DFT results

PET-OMat-S (machine-learned potential) predicts that Nb5Se4 (I4/m) has an average volume per atom of 19.2 Å³/atom.